Computed values

Q: What does r2SCAN+rVV10 give for the reaction Ge-Ge + H2S → Ge-SH + H-Ge of one molecule with one Ge-Ge bond in a-GeSe (at one 2.6 Å bond picked as typical, with the attacked Ge bonded to 3 Se and 1 Ge, and the leaving Ge to 2 Se and 1 Ge at angles of 94° and 103° to the bond) (remark: this method missed its lab check on reaction energies; a learned potential made the glass; the attacked bond doesn't fully break)?
A: The free energy of reaction (each gas at 1 bar, 25 °C) is 1.94 eV, the free energy of reaction (each gas at 1 bar, 400 °C) is 2.56 eV and the free energy of reaction (each gas at 1 bar, 900 °C) is 3.34 eV.

Q: What does HSE give for an O atom (bonded to 1 H at 0.96 Å and 3 Zr at 2.24 to 2.50 Å; bonded to the added H; 1.8 Å into the amorphous ZrO2 from the interface) at interstitial H (charge +1; 0.9 Å into the amorphous ZrO2 from the interface) in a stack of a-ZrO2/a-SiO2 stack (remark: one small model of the interface; includes a wider rearrangement of the stack)?
A: The intrinsic-atomic-orbital (IAO) charge of O (ground state) is -0.82 e.